[RPBE//rev-vdW-DF2] adsorbed NH3 on the rhodium (111) surface already bearing 1.9 methylcyclopentadienyl groups per square nanometer, 1.57 nm² cell (remark: the same calculation in rev-vdW-DF2 missed its lab check on clean surfaces; the clean surface's cell may differ in width): ΔΔE_ads vs. clean surface (positive = weaker binding) = 0.39 eV
[rev-vdW-DF2] atomic H adsorbed on Ru(10-15) precovered with 2.4 PhEt per nm², 1.69 nm² cell, PhEt: ethylbenzene (remark: this method missed its lab check on clean surfaces; the clean surface's cell may differ in width): ΔΔE_ads vs. clean surface (positive = weaker binding) = -0.03 eV
[optB88-vdW//rev-vdW-DF2] adsorbed Mo(C6H6)(CO)3 on Mo(110) with preadsorbed H at 11.4 atoms/nm², 1.75 nm² cell (remark: the same calculation in rev-vdW-DF2 missed its lab check on clean surfaces; it may split as it lands): ΔΔE_ads vs. clean surface (positive = weaker binding) = 0.83 eV